Calculated properties

When the (010) face of CuAl₂Se₃I in Cm (5.8 Å slab) is calculated with r²SCAN, the E_vac − E_VBM is 5.04 eV.
We ran HISS on the (001) face of NiSeS in P2₁3 (11.3 Å slab) and found that its E_vac − E_VBM is 5.24 eV.
When the (001) surface of CdZrF6 in Fm-3m (16.9 Å film) is calculated with GAM, the E_vac − E_VBM is 9.73 eV.
When a two-dimensional (2D) nanosheet of In₅GaSe₃S₃ in Cm (2 monolayers) is calculated with rev-vdW-DF2, the E_vac − E_VBM is 5.88 eV.
We ran HSE06 on the (100) face of In₃Al₂P₄As in C2 (9.1 Å slab) and found that its E_vac − E_VBM is 4.86 eV.
When the (110) face of YTaN₂O in Pmc2₁ (6.3 Å slab) is calculated with PBEsol, the E_vac − E_VBM is 6.14 eV.
When the (010) face of Ba₂AlSiP in P2₁/m (13.0 Å slab) is calculated with HSE12, the E_vac − E_VBM is 3.21 eV.
When the (11-20) surface of Y2ScAlO6 in R-3 (10.9 Å film) is calculated with r²SCAN, the E_vac − E_VBM is 6.22 eV.
We ran optPBE-vdW on the (010) surface of Mg2Nb2O7 in C2/m (8.7 Å film) and found that its E_vac − E_VBM is 7.27 eV.
We ran LDA on a two-dimensional (2D) nanosheet of TaO₂I in Cmcm (2 monolayers) and found that its E_vac − E_VBM is 5.70 eV.
When the (010) face of In₂B₂As₃Sb in Cm (7.4 Å slab) is calculated with r²SCAN, the E_vac − E_VBM is 4.75 eV.
We ran optPBE-vdW on the (100) face of RbLi₂F₃ in I4/mmm (5.8 Å slab) and found that its E_vac − E_VBM is 6.95 eV.
When the (010) face of PbSnSTe in Cm (8.6 Å slab) is calculated with PBEsol, the E_vac − E_VBM is 4.60 eV.
When the (001) face of potassium uranate in I4/mmm (6.6 Å slab) is calculated with HSE12, the E_vac − E_VBM is 5.08 eV.
When the (100) face of germanium disulfide in Fdd2 (9.2 Å slab) is calculated with HSE06, the E_vac − E_VBM is 6.26 eV.
When the (100) face of Pb₂CdS₃ in Imm2 (4.2 Å slab) is calculated with HISS, the E_vac − E_VBM is 5.87 eV.
When the (010) face of Ta₃O₇F in Cmmm (10.7 Å slab) is calculated with LDA, the E_vac − E_VBM is 5.76 eV.
When the (110) surface of HgF2 in Fm-3m (9.8 Å film) is calculated with vdW-DF, the E_vac − E_VBM is 7.38 eV.
We ran BLYP on the (110) face of silver aluminate in I4̄2d (10.5 Å slab) and found that its E_vac − E_VBM is 5.74 eV.
When the (112̄0) face of FrK₂H₃ in P3̄m1 (8.3 Å slab) is calculated with r²SCAN, the E_vac − E_VBM is 3.40 eV.
We ran r2SCAN+rVV10 on the (100) face of InAlPAs in Pmn2₁ (6.1 Å slab) and found that its E_vac − E_VBM is 5.65 eV.
We ran r²SCAN on the (010) face of InBiTe in Pnma (6.7 Å slab) and found that its E_vac − E_VBM is 4.49 eV.
When the (110) face of magnesium metasilicate post-perovskite in Cmcm (5.2 Å slab) is calculated with HSE06, the E_vac − E_VBM is 7.84 eV.
We ran PBEsol on the (010) face of Cs₂TlAs in P2₁/m (5.0 Å slab) and found that its E_vac − E_VBM is 1.68 eV.